First-principles data

- LiMnO2 in P2/c, Co substituting for Mn, 1 in 8: revPBE total magnetization of the cell 2 μB, maximum spin magnetic moment on a single atom 3.343 μB
- ordered Mg₀.₇₅Zn₀.₂₅O in No. 12, Au-for-Zn substitution, on 1 of 4 sublattice sites: r2SCAN total magnetization of the cell 1 μB, maximum spin magnetic moment on a single atom 0.510 μB
- ferroelectric orthorhombic zirconia, F-for-O substitution (3-fold site), 12.5% F doping: PBEsol (remark: doubtful) total magnetization of the cell 0.998 μB, maximum spin magnetic moment on a single atom 0.184 μB
- ScInGa2O6 in R3, Zn substituting for Ga (site 2 of 2), 25% Zn: mBJ total magnetization of the cell 0.999 μB, maximum spin magnetic moment on a single atom 0.148 μB
- SnGeO4 in I-4m2, In substituting for Sn, 1 in 5: PBEsol total magnetization of the cell 0.999 μB, maximum spin magnetic moment on a single atom 0.131 μB
- ScInAl₂O₆ in No. 146, neutral vacancy on the In sublattice, supercell size: 40 atoms: PBE total magnetization of the cell 3 μB, maximum spin magnetic moment on a single atom 0.444 μB
- magnesium metavanadate in No. 38, P-for-O substitution (1-fold site), on 1 of 24 sublattice sites: r²SCAN+rVV10 total magnetization of the cell 1 μB, maximum spin magnetic moment on a single atom 0.339 μB
- Hg₂SiO₄ in No. 70, neutral vacancy on the Hg sublattice, supercell size: 28 atoms: r2SCAN total magnetization of the cell 2 μB, maximum spin magnetic moment on a single atom 0.363 μB